First-principles data

Within LAK, orthorhombic LuNiSn (space group Pnma) (r²SCAN meta-GGA geometry, axes labelled c, a, b from longest to shortest) is found to have a ballistic conductance per unit area across the (111) plane of 0.481 ×10¹⁵ S/m². Within LAK, Ta3Sn (space group Pm-3n) (r2SCAN structure) is found to have a ballistic conductance per unit area across the (001) plane of 0.613 ×10¹⁵ S/m², a ballistic conductance per unit area across the (110) plane of 0.648 ×10¹⁵ S/m² and a ballistic conductance per unit area across the (111) plane of 0.653 ×10¹⁵ S/m². Within r²SCAN with spin–orbit coupling, Rh5Si3 (space group Pbam) (r2SCAN structure, axes c < a < b) is found to have a ballistic conductance per unit area across the (111) plane of 0.399 ×10¹⁵ S/m². Within LAK, rhombohedral BaPb3 (space group R-3m) (after r2SCAN structural relaxation) is found to have a ballistic conductance per unit area across the (0001) plane of 0.485 ×10¹⁵ S/m², a ballistic conductance per unit area across the (10-10) plane of 0.262 ×10¹⁵ S/m², a ballistic conductance per unit area across the (11-20) plane of 0.258 ×10¹⁵ S/m² and a ballistic conductance per unit area across the (10-11) plane of 0.272 ×10¹⁵ S/m². Ti2AlN MAX phase (after r2SCAN structural relaxation) was studied in r2SCAN, where its ballistic conductance per unit area across the (0001) plane equals 0.477 ×10¹⁵ S/m², its ballistic conductance per unit area across the (10-10) plane equals 0.525 ×10¹⁵ S/m², its ballistic conductance per unit area across the (11-20) plane equals 0.526 ×10¹⁵ S/m² and its ballistic conductance per unit area across the (10-11) plane equals 0.538 ×10¹⁵ S/m². FeB-type TiSi (space group Pnma) was studied in TASK (remark: not checked against measurements), where its ballistic conductance per unit area across the (001) plane equals 0.225 ×10¹⁵ S/m², its ballistic conductance per unit area across the (100) plane equals 0.232 ×10¹⁵ S/m², its ballistic conductance per unit area across the (010) plane equals 0.245 ×10¹⁵ S/m², its ballistic conductance per unit area across the (110) plane equals 0.239 ×10¹⁵ S/m², its ballistic conductance per unit area across the (101) plane equals 0.232 ×10¹⁵ S/m² and its ballistic conductance per unit area across the (011) plane equals 0.242 ×10¹⁵ S/m². CrSi2-type HfSn2 (after r2SCAN structural relaxation) was studied in r²SCAN with spin–orbit coupling, where its ballistic conductance per unit area across the (0001) plane equals 0.404 ×10¹⁵ S/m², its ballistic conductance per unit area across the (10-10) plane equals 0.477 ×10¹⁵ S/m², its ballistic conductance per unit area across the (11-20) plane equals 0.481 ×10¹⁵ S/m² and its ballistic conductance per unit area across the (10-11) plane equals 0.460 ×10¹⁵ S/m². Within LAK, orthorhombic Na2Tl (space group C222_1) (r2SCAN-optimized geometry with lattice parameters a < c < b) is found to have a ballistic conductance per unit area across the (001) plane of 0.0617 ×10¹⁵ S/m², a ballistic conductance per unit area across the (100) plane of 0.0608 ×10¹⁵ S/m², a ballistic conductance per unit area across the (010) plane of 0.0578 ×10¹⁵ S/m², a ballistic conductance per unit area across the (110) plane of 0.0605 ×10¹⁵ S/m², a ballistic conductance per unit area across the (101) plane of 0.0625 ×10¹⁵ S/m² and a ballistic conductance per unit area across the (011) plane of 0.0626 ×10¹⁵ S/m². B2 nickel beryllide was studied in TASK (remark: not checked against measurements; the lattice has imaginary phonons at 295 K in one or more functionals), where its ballistic conductance per unit area across the (001) plane equals 1.02 ×10¹⁵ S/m², its ballistic conductance per unit area across the (110) plane equals 1.00 ×10¹⁵ S/m², its ballistic conductance per unit area across the (111) plane equals 1.03 ×10¹⁵ S/m² and its ballistic conductance per area, mean over all planes equals 1.02 ×10¹⁵ S/m². orthorhombic Pt3Si (relaxed using the r2SCAN functional, c the shortest axis and b the longest) was studied in r2SCAN, where its ballistic conductance per unit area across the (001) plane equals 0.256 ×10¹⁵ S/m², its ballistic conductance per unit area across the (100) plane equals 0.232 ×10¹⁵ S/m², its ballistic conductance per unit area across the (010) plane equals 0.295 ×10¹⁵ S/m², its ballistic conductance per unit area across the (110) plane equals 0.258 ×10¹⁵ S/m², its ballistic conductance per unit area across the (101) plane equals 0.246 ×10¹⁵ S/m² and its ballistic conductance per unit area across the (011) plane equals 0.270 ×10¹⁵ S/m². Within HSE06, cubic zirconium dodecaboride (space group Fm-3m) (after r2SCAN structural relaxation) is found to have a ballistic conductance per unit area across the (001) plane of 0.506 ×10¹⁵ S/m², a ballistic conductance per unit area across the (110) plane of 0.578 ×10¹⁵ S/m² and a ballistic conductance per unit area across the (111) plane of 0.595 ×10¹⁵ S/m². Within HSE06, Mg2Au (space group Pnma) (r2SCAN structure, axes b < a < c) is found to have a ballistic conductance per unit area across the (001) plane of 0.725 ×10¹⁵ S/m², a ballistic conductance per unit area across the (100) plane of 0.669 ×10¹⁵ S/m², a ballistic conductance per unit area across the (010) plane of 0.695 ×10¹⁵ S/m², a ballistic conductance per unit area across the (110) plane of 0.720 ×10¹⁵ S/m², a ballistic conductance per unit area across the (101) plane of 0.662 ×10¹⁵ S/m² and a ballistic conductance per unit area across the (011) plane of 0.723 ×10¹⁵ S/m². orthorhombic YPdSi (space group Pmmn) (r2SCAN-optimized geometry with lattice parameters a < c < b) was studied in r2SCAN, where its ballistic conductance per unit area across the (001) plane equals 0.200 ×10¹⁵ S/m², its ballistic conductance per unit area across the (100) plane equals 0.382 ×10¹⁵ S/m², its ballistic conductance per unit area across the (010) plane equals 0.276 ×10¹⁵ S/m², its ballistic conductance per unit area across the (110) plane equals 0.369 ×10¹⁵ S/m², its ballistic conductance per unit area across the (101) plane equals 0.346 ×10¹⁵ S/m² and its ballistic conductance per unit area across the (011) plane equals 0.239 ×10¹⁵ S/m². cubic Ca6Ag16N (space group Im-3m) (after r2SCAN structural relaxation) was studied in LAK, where its ballistic conductance per unit area across the (001) plane equals 0.306 ×10¹⁵ S/m², its ballistic conductance per unit area across the (110) plane equals 0.297 ×10¹⁵ S/m² and its ballistic conductance per unit area across the (111) plane equals 0.300 ×10¹⁵ S/m². Within PBEsol, SrTl2 (space group P63/mmc) (r2SCAN structure) is found to have a ballistic conductance per unit area across the (0001) plane of 0.203 ×10¹⁵ S/m², a ballistic conductance per unit area across the (10-10) plane of 0.207 ×10¹⁵ S/m², a ballistic conductance per unit area across the (11-20) plane of 0.210 ×10¹⁵ S/m² and a ballistic conductance per unit area across the (10-11) plane of 0.210 ×10¹⁵ S/m². orthorhombic Ir2Si (space group Pnma) (r²SCAN meta-GGA geometry, axes labelled c, a, b from longest to shortest) was studied in r²SCAN with spin–orbit coupling, where its ballistic conductance per unit area across the (111) plane equals 0.414 ×10¹⁵ S/m². NiAs-type platinum monobismuthide was studied in r²SCAN with spin–orbit coupling (remark: not checked against measurements), where its ballistic conductance per unit area across the (0001) plane equals 0.622 ×10¹⁵ S/m², its ballistic conductance per unit area across the (10-10) plane equals 0.723 ×10¹⁵ S/m², its ballistic conductance per unit area across the (11-20) plane equals 0.742 ×10¹⁵ S/m², its ballistic conductance per unit area across the (10-11) plane equals 0.693 ×10¹⁵ S/m² and its ballistic conductance per area, mean over all planes equals 0.689 ×10¹⁵ S/m². cubic LiRhIn2 (space group Fm-3m) (after r2SCAN structural relaxation) was studied in PBEsol, where its ballistic conductance per unit area across the (001) plane equals 0.808 ×10¹⁵ S/m², its ballistic conductance per unit area across the (110) plane equals 0.771 ×10¹⁵ S/m² and its ballistic conductance per unit area across the (111) plane equals 0.803 ×10¹⁵ S/m². Within HSE06, hexagonal strontium digallide (space group P6/mmm) (after r2SCAN structural relaxation) is found to have a ballistic conductance per unit area across the (0001) plane of 0.225 ×10¹⁵ S/m², a ballistic conductance per unit area across the (10-10) plane of 0.393 ×10¹⁵ S/m², a ballistic conductance per unit area across the (11-20) plane of 0.390 ×10¹⁵ S/m² and a ballistic conductance per unit area across the (10-11) plane of 0.345 ×10¹⁵ S/m². Within r2SCAN, LaRu4B4 (space group P42/n) (r2SCAN structure) is found to have a ballistic conductance per unit area across the (001) plane of 0.485 ×10¹⁵ S/m², a ballistic conductance per unit area across the (100) plane of 0.370 ×10¹⁵ S/m², a ballistic conductance per unit area across the (110) plane of 0.378 ×10¹⁵ S/m², a ballistic conductance per unit area across the (101) plane of 0.465 ×10¹⁵ S/m² and a ballistic conductance per unit area across the (111) plane of 0.449 ×10¹⁵ S/m². ScRhSi2 (space group Pnma) (r2SCAN structure, axes b < a < c) was studied in r²SCAN with spin–orbit coupling, where its ballistic conductance per unit area across the (111) plane equals 0.235 ×10¹⁵ S/m². Within PBEsol, cubic Zr3Al (space group Pm-3m) (remark: not checked against measurements) is found to have a ballistic conductance per unit area across the (001) plane of 0.525 ×10¹⁵ S/m², a ballistic conductance per unit area across the (110) plane of 0.525 ×10¹⁵ S/m², a ballistic conductance per unit area across the (111) plane of 0.505 ×10¹⁵ S/m² and a ballistic conductance per area, mean over all planes of 0.523 ×10¹⁵ S/m². tetragonal HfNi2Si2 (space group I4/mmm) (after r2SCAN structural relaxation) was studied in r2SCAN, where its ballistic conductance per unit area across the (001) plane equals 0.913 ×10¹⁵ S/m², its ballistic conductance per unit area across the (100) plane equals 0.694 ×10¹⁵ S/m², its ballistic conductance per unit area across the (110) plane equals 0.662 ×10¹⁵ S/m², its ballistic conductance per unit area across the (101) plane equals 0.740 ×10¹⁵ S/m² and its ballistic conductance per unit area across the (111) plane equals 0.674 ×10¹⁵ S/m². Within r²SCAN with spin–orbit coupling, orthorhombic Ba7Al4Ge9 (space group Fmm2) (relaxed using the r2SCAN functional, c the shortest axis and b the longest) is found to have a ballistic conductance per unit area across the (001) plane of 0.179 ×10¹⁵ S/m², a ballistic conductance per unit area across the (100) plane of 0.0723 ×10¹⁵ S/m², a ballistic conductance per unit area across the (010) plane of 0.0803 ×10¹⁵ S/m², a ballistic conductance per unit area across the (110) plane of 0.0771 ×10¹⁵ S/m², a ballistic conductance per unit area across the (101) plane of 0.148 ×10¹⁵ S/m² and a ballistic conductance per unit area across the (011) plane of 0.172 ×10¹⁵ S/m². alpha-MoSi2 (space group I4/mmm) was studied in PBEsol (remark: not checked against measurements), where its ballistic conductance per unit area across the (001) plane equals 0.144 ×10¹⁵ S/m², its ballistic conductance per unit area across the (100) plane equals 0.120 ×10¹⁵ S/m², its ballistic conductance per unit area across the (110) plane equals 0.125 ×10¹⁵ S/m², its ballistic conductance per unit area across the (101) plane equals 0.144 ×10¹⁵ S/m², its ballistic conductance per unit area across the (111) plane equals 0.137 ×10¹⁵ S/m² and its ballistic conductance per area, mean over all planes equals 0.146 ×10¹⁵ S/m². Nb3Ru5B2 (space group P4/mbm) (r2SCAN structure) was studied in r2SCAN, where its ballistic conductance per unit area across the (001) plane equals 0.387 ×10¹⁵ S/m², its ballistic conductance per unit area across the (100) plane equals 0.105 ×10¹⁵ S/m², its ballistic conductance per unit area across the (110) plane equals 0.104 ×10¹⁵ S/m², its ballistic conductance per unit area across the (101) plane equals 0.375 ×10¹⁵ S/m² and its ballistic conductance per unit area across the (111) plane equals 0.363 ×10¹⁵ S/m². rhombohedral NbBe3 (space group R-3m) (after r2SCAN structural relaxation) was studied in r²SCAN with spin–orbit coupling, where its ballistic conductance per unit area across the (0001) plane equals 0.335 ×10¹⁵ S/m², its ballistic conductance per unit area across the (10-10) plane equals 0.417 ×10¹⁵ S/m², its ballistic conductance per unit area across the (11-20) plane equals 0.413 ×10¹⁵ S/m² and its ballistic conductance per unit area across the (10-11) plane equals 0.414 ×10¹⁵ S/m². Within r²SCAN with spin–orbit coupling, tetragonal Hf2Ni2Sn (space group P4/mbm) (after r2SCAN structural relaxation) is found to have a ballistic conductance per unit area across the (001) plane of 0.698 ×10¹⁵ S/m², a ballistic conductance per unit area across the (100) plane of 0.246 ×10¹⁵ S/m², a ballistic conductance per unit area across the (110) plane of 0.239 ×10¹⁵ S/m², a ballistic conductance per unit area across the (101) plane of 0.645 ×10¹⁵ S/m² and a ballistic conductance per unit area across the (111) plane of 0.604 ×10¹⁵ S/m². rock-salt LuTe (space group Fm-3m) (r2SCAN structure) was studied in PBEsol (remark: without dispersion, so weakly bound layers or chains may lie too far apart; the lattice has imaginary phonons at 295 K in one or more functionals), where its ballistic conductance per unit area across the (001) plane equals 0.595 ×10¹⁵ S/m², its ballistic conductance per unit area across the (110) plane equals 0.667 ×10¹⁵ S/m² and its ballistic conductance per unit area across the (111) plane equals 0.700 ×10¹⁵ S/m². Within HSE06, orthorhombic LaNi2In (space group Pmma) (r²SCAN meta-GGA geometry, axes labelled c, a, b from longest to shortest) is found to have a ballistic conductance per unit area across the (001) plane of 0.360 ×10¹⁵ S/m², a ballistic conductance per unit area across the (100) plane of 0.426 ×10¹⁵ S/m², a ballistic conductance per unit area across the (010) plane of 0.443 ×10¹⁵ S/m², a ballistic conductance per unit area across the (110) plane of 0.449 ×10¹⁵ S/m², a ballistic conductance per unit area across the (101) plane of 0.389 ×10¹⁵ S/m² and a ballistic conductance per unit area across the (011) plane of 0.452 ×10¹⁵ S/m². Within HSE06, orthorhombic TaSn2 (space group Fddd) (relaxed using the r2SCAN functional, a the shortest axis and c the longest) is found to have a ballistic conductance per unit area across the (001) plane of 0.330 ×10¹⁵ S/m², a ballistic conductance per unit area across the (100) plane of 0.396 ×10¹⁵ S/m², a ballistic conductance per unit area across the (010) plane of 0.438 ×10¹⁵ S/m², a ballistic conductance per unit area across the (110) plane of 0.413 ×10¹⁵ S/m², a ballistic conductance per unit area across the (101) plane of 0.390 ×10¹⁵ S/m² and a ballistic conductance per unit area across the (011) plane of 0.433 ×10¹⁵ S/m². Within r2SCAN, MgIr3Si7 (space group R-3c) (r2SCAN structure) is found to have a ballistic conductance per unit area across the (0001) plane of 0.270 ×10¹⁵ S/m², a ballistic conductance per unit area across the (10-10) plane of 0.282 ×10¹⁵ S/m², a ballistic conductance per unit area across the (11-20) plane of 0.281 ×10¹⁵ S/m² and a ballistic conductance per unit area across the (10-11) plane of 0.286 ×10¹⁵ S/m².